DFT results

compound & space group & case & functional & result \\
\hline
Ti9Nb & #187 & ε_[0001] = +3%, uniaxial & r²SCAN & N(E) within ~0.2 eV of EF 1.091 states/eV per atom; strain energy Es 6.751 meV/atom; σ_uniaxial (tensile > 0) 4.541 GPa \\
MgNi2Si & #194 & - & GGA-PBEsol & average volume per atom 13 Å3/atom \\
ordered MoSe1.25Te0.75 & #8 & - & optB88-vdW & formation energy -0.5 eV/atom \\
NaHNb2O6 & #146 & - & LDA & effective mass of electrons 1.14 m₀ \\
Nb2Si3C5 & #160 & +2% strain along the [0001] axis, no transverse cell relaxation & GGA-PBE & N(E) within ~0.2 eV of EF 0.407 states/eV per atom \\
Sn4C3Ge & #115 & - & LDA & formation energy 0.8 eV/atom \\
NaSr2LaTi4O12 & #111 & (001) in-plane biaxial strain of -1.6% & PET-OMat-S (machine-learned potential) & strain energy Es 5.782 meV/atom; mean in-plane stress (negative in compression) -4.918 GPa \\
colquiriite-type LiCaCrF6 & - & under +4.5% shear between [1-100] and [0001] & PBEsol+U & max. atomic spin moment ms 2.769 μB \\